First-principles data

compound	space group	case	functional	result	experimental value
CaMg$_{2}$Ga$_{2}$	P4/mbm	-	the learned potential PET-MAD, at its own relaxed structure and not DFT's	MLIP-relaxed volume 21.96 Å^3/atom; MLIP formation energy (MLIP-relaxed structures) -0.219 eV per atom; MLIP energy above competing phases (MLIP-relaxed structures) 152 meV/atom	-
Mg$_{2}$Pd$_{5}$CdPb$_{2}$	R3m	-	DFT-r2SCAN	orientationally averaged coefficient of linear thermal expansion α$_{L}$ at 300 K from fully quasiharmonic r²SCAN calculations 24.8 ppm/K; proportion of the expansion from positive-γ modes canceled by negative-γ modes at 300 K in r²SCAN 0.0 %	-
In$_{3}$Te$_{4}$I	Cm	-	r²SCAN+rVV10, averaged at 300 K	mean hole effective mass m$_{h}$* 0.79 mₑ	-
BaGe3	P63/mmc	-	DFT-r2SCAN	hyperbolic window width ΔE 1.34 eV; chroma √(a*² + b*²) 1; L* 77; CIELAB a* 0.00; color coordinate b* -1; minimum plasma energy over polarizations 2.64 eV	-
Na$_{3}$NbO$_{4}$	C2	-	r²SCAN+rVV10	calculated density 3.87 g cm⁻³; decomposition energy ΔE$_{d}$ (compound minus competing phases) 34 meV/atom; E$_{coh}$ 5.13 eV per atom	Na3NbO4 (cubic): density = 3.83 g/cm³
YPd$_{2}$Cd$_{3}$	P6/mmm	element: Y	a learned potential, harmonic, on a structure that the potential relaxed and DFT didn't	lowest Γ-point optical phonon frequency from a machine-learned potential (negative if imaginary) -22 cm-1; maximum phonon frequency at Γ from a machine-learned interatomic potential (no NAC) 245 cm-1; lowest phonon frequency at cell-doubling wavevectors from a machine-learning potential (negative if imaginary) -26 cm-1; most negative phonon frequency (MLIP, 0 if no imaginary modes) -26 cm-1; maximum phonon frequency (machine-learning potential) 255 cm-1	-
KLaSiS$_{4}$	P2$_{1}$	-	DFT-r2SCAN	V/N 26 Å^3/atom	-
ThTe	P$\bar{6}$m2	-	DFT-r2SCAN	calculated density 9.35 g cm⁻³; E$_{coh}$ 5.34 eV per atom; total DOS at the Fermi energy 0.306 per eV per atom	ThTe (CsCl type, Pm-3m): density = 10.65 g/cm³ (X-ray density)
Al$_{2}$BC	R$\bar{3}$m	-	PBEsol, fully quasi-harmonic	mean linear thermal expansion coefficient at 300 K (full QHA, PBEsol) 14.2 ppm/K	-
ThCBr	C2/m	-	r²SCAN+rVV10	minimum plasma energy over polarizations 0.15 eV; total solar absorptance of a smooth, flat surface 63 %; localized surface plasmon resonance quality factor −ε$_{1}$/ε$_{2}$ at 633 nm 0.00; reflectivity at 633 nm 29 %; light transmittance τ$_{v}$ of a layer of thickness 10 nm under daylight illumination 58 %; reflectivity difference ΔR between polarisations at λ = 633 nm 13 points	-
Pb$_{3}$Ti$_{2}$O$_{7}$	Imm2	-	DFT-r2SCAN	calculated band gap 2.7 eV	-
BeICl	Immm	temperature: 300, bands: hse06, carriers: holes, doping: 19	strained cells' levels (r²SCAN, without spin-orbit coupling)	DP constant for holes 1.5 eV	-